First-principles data

r2SCAN+rVV10 run on CsCaScBr6 (P312) finished: electric field gradient V_zz at Cs = -4.53 ×10²¹ V/m², (V_xx − V_yy)/V_zz at the Cs site = 0.00, magnitude of e²qQ/h at the Cs site = 0.375 MHz, highest Cs NQR frequency = 0.080 MHz, electric field gradient V_zz at Ca = 0.46 ×10²¹ V/m², (V_xx − V_yy)/V_zz at the Ca site = 0.00
r2SCAN+rVV10 run on C28H24N2S2 (P-1) finished: electron effective mass along a direction 2° from [100] = 1.5 m_0, electron m* at 10° relative to [111] = 30 m_0
r²SCAN run on SrCaGe (P-62m) finished: average atomic basin volume of strontium from Bader analysis = 22.8 Å3, average atomic basin volume of calcium from Bader analysis = 17.0 Å3, average atomic basin volume of germanium from Bader analysis = 52.1 Å3
r²SCAN run on YCoRu2Ga4 (R-3m) finished: average atomic basin volume of yttrium from Bader analysis = 15.9 Å3, average atomic basin volume of cobalt from Bader analysis = 11.8 Å3, average atomic basin volume of ruthenium from Bader analysis = 20.0 Å3, average atomic basin volume of gallium from Bader analysis = 14.5 Å3
r2SCAN+rVV10 run on BaSrPtGe (R3m) finished: electric field gradient V_zz at Ba = -4.76 ×10²¹ V/m², (V_xx − V_yy)/V_zz at the Ba site = 0.00, magnitude of e²qQ/h at the Ba site = 27.2 MHz, highest Ba NQR frequency = 13.6 MHz, electric field gradient V_zz at Sr = 0.98 ×10²¹ V/m², (V_xx − V_yy)/V_zz at the Sr site = 0.00
r²SCAN run on Y2Mg3UN6 (C2/m) finished: theoretical band-gap energy = 1.45 eV
r²SCAN run on SrAgAuIn (R3m) finished: elastic constant C11 = 109 GPa, elastic constant C12 = 49.9 GPa, elastic constant C13 = 27.0 GPa, elastic constant C33 = 45.4 GPa, elastic constant C44 = 17.1 GPa, elastic constant C14 = 3.8 GPa
r²SCAN run on Na2CmF6 (P-3) finished: number of electrons in occupied 6d states per curium atom = 1.1, mean energy of filled Cm 6d states referenced to the top of the valence band = -3.00 eV, number of electrons in occupied 5f states per curium atom = 6.6, mean energy of filled Cm 5f states referenced to the top of the valence band = -1.28 eV, number of electrons in occupied 2p states per F atom = 5.6, fluorine 2p band centre (filled states only, valence band top at zero) = -1.92 eV
r2SCAN+U run on Sr2FeRhO6 (R-3) finished: Fermi-level density of states = 0.28 per eV per atom
r²SCAN run on Na6WN4 (P63mc) finished: electric field gradient V_zz at W = -0.22 ×10²¹ V/m², (V_xx − V_yy)/V_zz at the W site = 0.00
r²SCAN run on LaZnGe (P-6m2) finished: lanthanum 5d density of states at the Fermi energy per eV per lanthanum atom = 1.25, lanthanum 4f density of states at the Fermi energy per eV per lanthanum atom = 0.066, zinc 3d density of states at the Fermi energy per eV per zinc atom = 0.015, germanium 4s density of states at the Fermi energy per eV per germanium atom = 0.006, germanium 4p density of states at the Fermi energy per eV per germanium atom = 0.11
r²SCAN run on Ca2Co5B4 (Fmmm) finished: volume-specific absorption cross-section σ_abs/V of a small sphere in H₂O (400–700 nm) = 20 μm²/μm³, volume-specific absorption cross-section σ_abs/V of a small sphere in H₂O (700–1350 nm) = 5.5 μm²/μm³